{"formula": "Pt2HfNbSe8", "sg": "C2/m, no. 12", "xc": "PET-OMAD-S (machine-learned potential)", "remark": "doubtful: it includes the strain energy of another functional's geometry", "formation energy [eV per atom]": -0.72}
{"formula": "Sn4NbS6Se4", "sg": "P3m1, no. 156", "xc": "BEEF-vdW", "formation energy [eV per atom]": -0.47}
{"formula": "MoMnBr5", "sg": "C2/c", "xc": "r2SCAN", "formation energy [eV per atom]": -1.01}
{"formula": "TlLiO", "sg": "C2/m, no. 12", "xc": "RPA@r²SCAN", "formation energy [eV per atom]": -1.25}
{"formula": "Ni2Co3Fe3", "sg": "P4mm, no. 99", "xc": "MACE-MPA-0 (machine-learned potential)", "formation energy [eV per atom]": 0.00}
{"formula": "NiSi2", "sg": "C2/m, no. 12", "xc": "r2SCAN", "formation energy [eV per atom]": -0.19, "experiment": "NiSi2 (Fm-3m): formation enthalpy = -94.2 kJ/mol (298 K)"}
{"formula": "NbS2", "sg": "Pa-3, no. 205", "xc": "rVV10", "formation energy [eV per atom]": -0.81, "experiment": "NbS2 (phase not stated): formation enthalpy = -356 kJ/mol (298.15 K)"}
{"formula": "In2CrZr3C2", "sg": "P3m1, no. 156", "xc": "AM05", "remark": "doubtful: it includes the strain energy of another functional's geometry", "formation energy [eV per atom]": -0.51}
{"formula": "ordered BeSn0.5Ge0.5Sb2", "sg": "I-4, no. 82", "xc": "HSE06", "remark": "doubtful: it includes the strain energy of another functional's geometry", "formation energy [eV per atom]": -0.02}
{"formula": "ordered Cu2In0.5Al0.5", "sg": "C2/m, no. 12", "xc": "r2SCAN", "formation energy [eV per atom]": -0.07}
{"formula": "Hg3Zn2Se5", "sg": "Cm", "xc": "vdW-DF2", "formation energy [eV per atom]": -0.29}
{"formula": "Al2BaS4", "sg": "I422, no. 97", "xc": "HSE06", "formation energy [eV per atom]": -1.65}
{"formula": "La5SeP4", "sg": "R-3m, no. 166", "xc": "AM05", "remark": "doubtful: it includes the strain energy of another functional's geometry", "formation energy [eV per atom]": -1.66}
{"formula": "NiRu8MoTa2", "sg": "P3m1, no. 156", "xc": "r2SCAN", "formation energy [eV per atom]": 0.08}
{"formula": "LiSc4Co2", "sg": "R-3m", "xc": "PET-OMat-S (machine-learned potential)", "formation energy [eV per atom]": -0.15}
{"formula": "GaAu3Ca", "sg": "I4mm, no. 107", "xc": "r2SCAN", "formation energy [eV per atom]": -0.55}
{"formula": "Al5Mo", "sg": "R-3c, no. 167", "xc": "PBEsol", "formation energy [eV per atom]": -0.24}
{"formula": "ordered Ta0.3Nb0.7", "sg": "C2/m, no. 12", "xc": "HSE06", "remark": "doubtful: it includes the strain energy of another functional's geometry", "formation energy [eV per atom]": 0.00}
{"formula": "SnIn2Te", "sg": "I-42d, no. 122", "xc": "r2SCAN", "formation energy [eV per atom]": -0.24}
{"formula": "Ge2Cu3ZnO6", "sg": "P4mm, no. 99", "xc": "SevenNet-0 (machine-learned potential)", "remark": "doubtful: it includes the strain energy of another functional's geometry", "formation energy [eV per atom]": -0.76}
{"formula": "PbGaPt2Mg4", "sg": "P-6m2, no. 187", "xc": "PBEsol", "formation energy [eV per atom]": -0.49}
{"formula": "In2LiAsS2", "sg": "I-4m2, no. 119", "xc": "PET-MAD-S 1.6+D3(BJ) (machine-learned potential)", "formation energy [eV per atom]": -0.90}
{"formula": "Ga2CoHf", "sg": "Cmcm, no. 63", "xc": "r²SCAN+rVV10", "remark": "doubtful: it includes the strain energy of another functional's geometry", "formation energy [eV per atom]": -0.49}
{"formula": "GaZn2La4", "sg": "R-3m, no. 166", "xc": "PET-MAD-S 1.6 (machine-learned potential)", "formation energy [eV per atom]": -0.30}